Calculated properties

Si-I, substitutional Zn atom paired with a substitutional C atom (Zn_{Si}–C_{Si}), charge -1, spin 1/2, about Cs symmetry
functional: PBEsol on HSE06 geometries
sum of C atomic spin populations: 0.01 electrons
sum of Si atomic spin populations: 0.90 electrons
sum of Zn atomic spin populations: 0.09 electrons

wurtzite AlN in P63mc, interstitial Na, in the lowest form on its migration path
functional: r2SCAN
remark: depends on the cell's size; not checked against measurements
lowest principal value of the defect elastic dipole, q = +1, Fermi energy at the valence-band maximum (expansion positive): 11.6 eV
middle of the three eigenvalues of the elastic dipole P, charge state q = +1, Fermi level pinned at the VBM, P > 0 for expansion: 11.6 eV
largest principal value of the elastic dipole tensor in charge state +1 with the Fermi level at the VBM (positive for lattice expansion): 15.9 eV

nucleophilic cleavage by F⁻ of the Si–N bond in the Si(NH2)3-NHSiH3 cluster model of Si3N4 in aqueous media, 3 further explicit waters, etchant at 1 mol/L, associative path
functional: DLPNO-CCSD(T)/CBS//B3LYP-D4 plus ωB97M-V/SMD solvation
remark: this method missed its lab check; the change with temperature is unreliable; ωB97M-V's Si-N barriers are far below those from measured etch rates
log₁₀(k_TST/s⁻¹) per bond (80 °C, [etchant] = 1 M): -2.5

isolated neutral Sc–Re diatomic system, lowest electronic state found, the interaction energy over the bare nuclei's repulsion
functional: scalar-relativistic r²SCAN
remark: not checked against measurements; lacks spin-orbit coupling, which matters here
interatomic screening function at 1.6 Å separation: 0.000195
interatomic screening function at 1.8 Å separation: -9.12e-05
interatomic screening function at 2 Å separation: -0.000221

β-Si3N4 in P63/m, Mg on Si's site next to interstitial H, charge 0, spin 1/2, about Cs symmetry, nucleus: Si with 4 N at 1.72 to 1.74 Å, 1.74 Å from the atom with the most spin
functional: HSE06
remark: the isotropic part lacks core polarization
weakest principal silicon-29 hyperfine coupling: 27.0 MHz
intermediate-magnitude principal value of the ²⁹Si hyperfine tensor: 27.5 MHz
largest-magnitude principal value of the ²⁹Si hyperfine tensor: 27.8 MHz

TiF3 adsorbed on N/Ti-terminated TiN(100)
functional: optB88-vdW//rev-vdW-DF2
remark: the same calculation in rev-vdW-DF2 missed its lab check on binding energies
Gibbs adsorption energy within the harmonic approximation at 200 °C and 10 Pa: -1.39 eV
Gibbs adsorption energy within the harmonic approximation at 300 °C and 10 Pa: -1.11 eV
Gibbs adsorption energy within the harmonic approximation at 400 °C and 10 Pa: -0.83 eV

a-InGaZnO4 cooled at a rate of 3 × 10¹² K/s, O atom (bonded to 2 In and 1 Ga; 3.36 Å from the defect) at interstitial H (charge -1; as H on metal; nearest metals In at 1.8 Å, Ga at 1.9 Å, Ga at 2.5 Å, Ga at 2.8 Å and In at 3.8 Å)
functional: r2SCAN
remark: not checked against measurements; a learned potential made the glass; usually not the lowest form at this charge; includes a lasting rearrangement of the glass; without the cell's charged background, about 0.2 eV higher per unit of positive charge; with the core hole its sign may differ
initial-state O 1s core-level binding energy shift relative to the O average in the defect-free film: -0.15 eV
O 1s binding energy shift in the initial-state approximation, relative to the same atom without the defect: -0.05 eV

Si dangling bond back-bonded to three O atoms near the interface of SiO2 on the polar (0001) and (000-1) faces of 4H-SiC, 4.6 Å into the amorphous SiO2 from interface 1, the Si face, (0001), of 4H-SiC against SiO2, total charge 0, reaction: Si• + HF → Si-F + H
functional: HISS
remark: one path at one site in one model; the released atom ends up bonded, not free; an end point may not be fully relaxed; the reactants have a lower arrangement; not checked against measurements
relative energy of the initial state (zero: separated neutral dangling bond and HF gas molecule): -0.11 eV

SiCH2CHCH2/CoSi2(111) (Si-terminated)
functional: optB88-vdW//rev-vdW-DF2
remark: the same calculation in rev-vdW-DF2 missed its lab check
formation energy relative to CH4(g), SiH4(g) and H2(g): 2.19 eV

reaction AlCpI* → Al(Cp)* + I* on Al-terminated γ-TiAl(110)
functional: harmonic transition-state theory on rev-vdW-DF2
remark: this method missed its lab check on barriers
decadic logarithm of the forward rate coefficient in s⁻¹ at 200 °C: 11.6
decadic logarithm of the forward rate coefficient in s⁻¹ at 300 °C: 11.8
decadic logarithm of the forward rate coefficient in s⁻¹ at 400 °C: 11.9
base-10 logarithm of the per-site reverse rate constant in s⁻¹ at 300 °C and unit coverages: 12.4

reaction SnCl2Br(g) + e⁻ → SnClBr⁻(g) + Cl(g)
functional: r²SCAN-D4//ωB97X-D3(BJ)
remark: not checked against measurements
thermodynamic threshold (T = 0 K): 0.35 eV

an isolated pair of neutral Fe and Os atoms, lowest electronic state found, head-on collision, by centre-of-mass energy
functional: scalar-relativistic Hartree-Fock
remark: not checked against measurements
distance of closest approach at 300 eV: 0.852 Å
distance of closest approach at 1000 eV: 0.644 Å
distance of closest approach at 3000 eV: 0.4672 Å

wurtzite Al0.67Sc0.33N with Zn on 8.33% of the cation sites and O on 8.33% of the anion sites, stress-free, one quasi-random Al28Sc16Zn4N44O4 cell
functional: LDA
remark: the same calculation in r2SCAN+rVV10 missed its lab check
ε∞ perpendicular to c: 5.38
ε∞,∥: 5.72

bare Ir(111), Mg atom (bonded to 4 C, and to 3 Ir of the surface) of intact adsorbed MgCp2, coverage 0.98 per nm²
functional: r²SCAN+rVV10
remark: partly dissociated, with a bond stretched by over 18%
shortest Mg-C bond distance: 2.43 Å
largest bonded Mg–C distance: 2.56 Å
smallest r(Mg–Ir) to a substrate atom: 2.70 Å
longest adsorbate–surface Mg–Ir bond: 3.21 Å
height relative to the topmost heavy atom of the surface before adsorption: 2.3 Å

4H-SiC, interstitial Na (Na_{i}) diffusion, path: the lowest for long-range travel within one plane, charge +1
functional: PBEsol
remark: not checked against measurements
migration energy barrier: 2.62 eV
ΔVm (> 0 if the migration barrier rises under compression): 3.3 Å3
slope of migration energy vs. tensile biaxial strain in the (001) plane: 108 meV/%
lower limit over orientations of the slope of hopping barrier versus tensile strain, uniaxial loading along [100]: 30 meV/%
largest (most positive) strain coefficient of the migration energy among orientations, under uniaxial tension along [100]: 53 meV/%

Fe_W–H_ad defect pair in a free-standing trigonal-prismatic (2H) WSe2 monolayer
functional: r²SCAN+rVV10
ground-state charge for electron chemical potential at midgap: 0.00 e

gas-phase dissociative electron attachment e⁻ + SiMe3(NHMe) → SiMe3⁻ + NHMe
functional: ωB97M-V//ωB97X-D3(BJ)
remark: not checked against measurements
thermodynamic threshold (T = 0 K): 3.49 eV

amorphous HfO2 sandwiched between two Pt(111) electrodes, model's 2 Pt atoms bonded to nine Pt and two Hf in the electrode in a stack
functional: PBEsol on r²SCAN geometries
remark: atoms' shifts narrowly missed their lab check; one small model of the interface; the stack has a lower, rebuilt form
avg. Pt 4f ΔBE (initial state, vs. electrode-interior avg.): -0.39 eV
min. initial-state Pt 4f BE shift vs. the mean BE inside the electrode: -0.40 eV
maximum initial-state Pt 4f core-level shift relative to the mean line inside the electrode: -0.38 eV

F-terminated bixbyite In2O3(111) (3.4 F nm⁻²), reaction In* + F* + CH3OH(g) → In(OCH3)* + HF(g) at a top In atom (originally bonded to 3 O and 3 F), 1.78 nm² cell
functional: ωB97M-V//r²SCAN+rVV10
remark: not checked against measurements
reaction energy for uptake of the ligand: 0.02 eV

CF3COOH/Cu(111), clean surface, coverage 1.14 per nm², intact
functional: vdW-DF2
remark: the same calculation in r2SCAN+rVV10 missed its lab check
adsorption energy, negative when adsorption is favourable: -0.30 eV

the reaction SiF3I* → SiF3* + I* on Si-terminated hexagonal MoSi2(10-11)
functional: RPBE//rev-vdW-DF2
ETS relative to the gas-phase reactant: 0.74 eV

clean Pt(111), full inhibitor layer of 3-hexyne (bound by hexyne → C6H9* + ½ H2), 1.67 nm² cell, 3.0 molecules per nm²
functional: r²SCAN+rVV10
remark: this method missed its lab check on layers' densities and losses
average ΔE of reaction per molecule: -2.34 eV
reaction energy for reinstating the most weakly bound molecule in the layer: -1.35 eV

α-cristobalite SiO2(101) with 4.9 single silanols per nm², reaction O-SiMe3* + AlMe3 → O-AlMe2* + SiMe4 (inhibitor's displacement; following O-H* + SiMe3(NMe2) → O-SiMe3* + HNMe2; the grafted Si is bonded to one O of the surface), 1.63 nm² cell
functional: r²SCAN+rVV10
remark: not checked against measurements
adsorption energy prior to reaction, negative for binding: -1.19 eV
overall reaction energy, from separated reactants to separated products: -0.97 eV
energy of the separated products relative to the separated reactants, at the best site found: -1.14 eV
reaction energy from separated reactants to adsorbed products, before desorption: -1.37 eV
energy cost of desorbing the gaseous product from the surface: 0.41 eV

a single Mo adatom on bare WC(0001), ending in W
functional: transition-state theory on RPBE with r²SCAN+rVV10's prefactor
remark: the same calculation in r2SCAN+rVV10 missed its lab check on barriers
site-to-site jump frequency per path along the easiest direction at 25 °C: 120000 s⁻¹
site-to-site jump frequency per path along the easiest direction at 100 °C: 3.5e+06 s⁻¹
site-to-site jump frequency per path along the easiest direction at 250 °C: 1.6e+08 s⁻¹
site-to-site jump frequency per path along the easiest direction at 400 °C: 1.4e+09 s⁻¹